HgGa₂O₄ in Fd3̄m by DFT-HSE06 -> computed bandgap 2.2 eV
cobalt monoboride in Pnma by DFT-r2SCAN -> net spin moment 0.0 μB/atom